Computed values

Q: What does DFT (r2SCAN) give for an O atom (bonded to 2 In and 1 Ga; 3.74 Å from the defect) at an O vacancy holding two H (charge +2; as one H on metal and a hydroxyl; the missing O was bonded to 1 In, 1 Ga and 2 Zn; nearest metals Ga at 1.8 Å, Zn at 2.1 Å, In at 2.3 Å, Zn at 2.5 Å and Zn at 3.3 Å) in a-InGaZnO4 cooled at a rate of 270 × 10¹² K/s (remark: not checked against measurements; a learned potential made the glass; without the cell's charged background, about 0.2 eV higher per unit of positive charge; with the core hole its sign may differ)?
A: The initial-state O 1s binding-energy shift (relative to its element's mean in the defect-free film) is 0.24 eV and the initial-state O 1s binding-energy shift (relative to the same atom without the defect) is 0.03 eV.

Task: estimate the DFT (r2SCAN) result for an O atom (bonded to 4 In; 3.99 Å from the defect) at interstitial H (charge -1; as H on metal; nearest metals Zn at 1.6 Å, In at 1.9 Å, In at 2.9 Å, Zn at 3.1 Å and In at 3.5 Å) in amorphous oxide of In and Zn in the atomic ratio 5:1 (remark: not checked against measurements; a learned potential made the glass; usually not the lowest form at this charge; without the cell's charged background, about 0.2 eV higher per unit of positive charge; with the core hole its sign may differ).
Answer: initial-state O 1s binding-energy shift (relative to its element's mean in the defect-free film) 0.37 eV and initial-state O 1s binding-energy shift (relative to the same atom without the defect) 0.04 eV

Task: estimate the DFT (r2SCAN) result for an O atom (bonded to 2 In and 2 Zn; 3.05 Å from the defect) at an O vacancy (charge 0; the missing O was bonded to 2 In and 1 Ga; nearest metals Ga at 1.5 Å, In at 1.8 Å, Zn at 3.2 Å, In at 3.3 Å and Zn at 3.4 Å) in amorphous In-Ga-Zn oxide (In:Ga:Zn = 5:1:6) (remark: not checked against measurements; a learned potential made the glass; includes a lasting rearrangement of the glass; with the core hole its sign may differ).
Answer: initial-state O 1s binding-energy shift (relative to its element's mean in the defect-free film) -0.11 eV and initial-state O 1s binding-energy shift (relative to the same atom without the defect) -0.31 eV

Q: What does DFT (r2SCAN) give for an O atom (bonded to 1 In and 2 Ga; 2.87 Å from the defect) at an O vacancy holding two H (charge 0; as two H on metals; the missing O was bonded to 2 In and 1 Ga; nearest metals Ga at 1.9 Å, In at 2.1 Å, In at 2.2 Å, Ga at 3.6 Å and In at 3.7 Å) in amorphous oxide of In and Ga in the atomic ratio 1:1 (remark: not checked against measurements; a learned potential made the glass; with the core hole its sign may differ)?
A: The initial-state O 1s binding-energy shift (relative to its element's mean in the defect-free film) is 0.02 eV and the initial-state O 1s binding-energy shift (relative to the same atom without the defect) is -0.03 eV.